Task: estimate the HSE12s result for InGa2Al3SbP5 (R3) (remark: doubtful: it includes the strain energy of another functional's geometry).
Answer: mixing enthalpy with respect to R3 InGa$_{2}$Al$_{3}$Sb$_{6}$ and R3 InGa$_{2}$Al$_{3}$P$_{6}$ 33.28 meV/atom